First-principles data

monoclinic AlGaN2 (Cm, No. 8) by DFT (r2SCAN) => cell parameter a 11.54 Å, unit cell dimension b 3.145 Å, c lattice constant 5.441 Å, mass per unit volume 4.755 g/cm3, average nearest-neighbor distance ⟨dNN⟩ 1.902 Å, lattice parameter β (conventional cell) 118.1 °
cubic Li3Te (Pm-3m, No. 221) by DFT (r2SCAN) (remark: doubtful) => avg. Fermi velocity vF 7.964 10⁵ m/s
tetragonal Ni2PdPtSi2 (P4mm, No. 99) by DFT (r2SCAN) => ρ0λ along c 34.93 10⁻¹⁶ Ω m²
MgO (R-3m) by PET-MAD-S 1.6 (machine-learned potential) => isotropic average of the lattice thermal conductivity tensor at 300 K 18.33 W/mK, basal-plane (⊥ c) lattice thermal conductivity at T = 300 K 21.51 W/mK, c-axis κ_lat at 300 K 11.96 W/mK, average lattice thermal conductivity of the isotopically pure crystal at 300 K 19.92 W/mK [measured: MgO (Fm-3m): thermal conductivity 40 W/(m K) (ceramic, 298 K, approximate typical value, dense, fine-grained); MgO (cubic, Fm-3m): thermal conductivity 36 W/(m K); MgO (magnesia, Fm-3m): thermal conductivity 37 W/(m K) (298 K)]
orthorhombic ZnHgCd2Se3S (Pmm2, No. 25) by hybrid DFT (HSE06) => average distance d_avg from S to the 4 nearest atoms 2.494 Å
triclinic In2YCsBr5Cl (P1, No. 1) by DFT (PBEsol) => mean high-frequency relative permittivity 3.803, long-wavelength refractive index n∞ averaged over polarisation directions 1.950
monoclinic V2Zr2CN (P2/m, No. 10) by SG4 => formation enthalpy -0.86 eV/atom
Ti6Cd2Cu (Fmmm) by r2SCAN+SOC => formation enthalpy -0.06 eV/atom
BaMg2Au2 (I4/mmm) by DFT (r2SCAN) => formation enthalpy -0.65 eV/atom
monoclinic Zn2Cd2SeTe3 (Cm, No. 8) by PET-MAD-S 1.6 (machine-learned potential) (remark: without LO-TO splitting) => maximum zone-center phonon frequency (no LO-TO splitting) 183 cm-1
monoclinic PbPd5 (C2/m, No. 12) by DFT (PBEsol) => lowest ω_opt(Γ) (< 0 if imaginary) 82.05 cm-1
rhombohedral Sn2LaLiO6 (R3, No. 146) by N12 => electron effective mass 0.45 m₀
cadmium silicon phosphide chalcopyrite, +1% equibiaxial strain in (100) by DFT (LDA) => energy difference ΔE with respect to the unstrained lattice 1.436 meV atom⁻¹, average in-plane normal stress (+ tensile, − compressive) 1.187 GPa
orthorhombic NaCsS2 (Imm2, No. 44) by hybrid DFT (HSE06) => calculated band-gap energy 2.64 eV
tetragonal Be2Cd2MgTe5 (I-4m2, No. 119) by PET-OMat-S (machine-learned potential) => volume per atom 30.0 Å3/atom
tetragonal RhTa2 (I4/mcm, No. 140) by DFT (PBEsol) => ρ0λ within the basal plane 16.19 10⁻¹⁶ Ω m², ρ0λ along c 13.27 10⁻¹⁶ Ω m², ν_VRH 0.355, longitudinal wave speed cL in a polycrystal 4.741 km/s, polycrystalline shear wave velocity 2.247 km/s, ΘD (elastic) 294.4 K